| Compound | Space group | Case | Method | Remark | Result | experiment |
|---|---|---|---|---|---|---|
| SrCaSnPbTe4 | P2/m, no. 10 | +3% [010] uniaxial strain | PET-MAD-S 1.6 (machine-learned potential) | - | volume per atom 35 Å^3/atom | - |
| ordered Ga0.5Al0.5As0.25Sb0.75 | Fmm2, no. 42 | ordered variant in Aem2 | PET-OMAD-S (machine-learned potential) | - | volume per atom 27 Å^3/atom | - |
| SrCuO2 | Cmcm, no. 63 | -1.2% [001] uniaxial strain | PBEsol+DMFT | - | maximum long-time d-shell magnetic moment in the paramagnetic phase 0.795 μ_B; maximum short-time (τ = 0) d-shell moment 0.922 μ_B | - |
| rock-salt BaO | Fm-3m | - | r²SCAN | - | a 5.542 Å; density 5.982 g/cm^3; mean distance to the closest neighbouring atom 2.771 Å | a = 5.52 Å (sodium chloride structure, 298 K), density 5.992 g/cm³ |
| Mo4GaSiC2 | P-6m2 | - | r²SCAN-L | - | N(E) within ~0.2 eV of E_F 0.561 states/eV per atom | - |
| GdNbSe4 | C2/c, no. 15 | - | GGA-PBEsol | - | average distance from the Se site to its first coordination shell 2.537 Å | - |
| Mo2VSe2Te4 | P3m1, no. 156 | - | MACE-MPA-0 (machine-learned potential) | doubtful: it includes the strain energy of another functional's geometry | formation energy per atom -0.4 eV atom⁻¹ | - |
| CoNi3Sn2 | P-3m1, no. 164 | -3.6% biaxial strain parallel to (0001), zero out-of-plane strain | r²SCAN+rVV10 | - | theoretical energy band gap 0.0 eV | - |